{"formula": "As4BeHgSn2", "sg": "I-42m, #121", "xc": "MACE-MPA-0 (machine-learned potential)", "average volume per atom [Å^3/atom]": 25.8}
{"formula": "Pd2Tl3", "sg": "P-3m1, #164", "case": "-1.6% isotropic strain within the (10-10) plane", "xc": "PET-OMat-S (machine-learned potential)", "average volume per atom [Å^3/atom]": 22.9}
{"formula": "magnesium hexafluorostannate", "sg": "Fm-3m, #225", "xc": "GGA-PBEsol", "average volume per atom [Å^3/atom]": 15.5}
{"formula": "Ge3O4Sn", "sg": "P1, #1", "xc": "r2SCAN+rVV10", "average volume per atom [Å^3/atom]": 16.4}
{"formula": "PdMn3B2", "sg": "Fmm2", "xc": "r2SCAN+rVV10", "average volume per atom [Å^3/atom]": 10.7}
{"formula": "Sc5GaN6", "sg": "Cm", "xc": "r²SCAN", "average volume per atom [Å^3/atom]": 13.9}
{"formula": "MnTa3", "sg": "P4/mmm, #123", "xc": "PET-OMat-S (machine-learned potential)", "average volume per atom [Å^3/atom]": 16.4}
{"formula": "N4YZr3", "sg": "Pm-3m, #221", "xc": "OFR2", "average volume per atom [Å^3/atom]": 12.4}
{"formula": "Au5Mn", "sg": "P-62m, #189", "case": "under 6 GPa pressure", "xc": "GGA-PBEsol", "average volume per atom [Å^3/atom]": 16.0}
{"formula": "BaSr3Zn2", "sg": "P4mm, #99", "xc": "r²SCAN", "average volume per atom [Å^3/atom]": 38.9}
{"formula": "S3SeZr2", "sg": "P-3m1, #164", "xc": "HSE06+D3(BJ)", "average volume per atom [Å^3/atom]": 22.0}
{"formula": "In3Al2As5", "sg": "R3m", "case": "+3% uniaxial strain along [0001]", "xc": "MACE-MPA-0 (machine-learned potential)", "average volume per atom [Å^3/atom]": 27.4}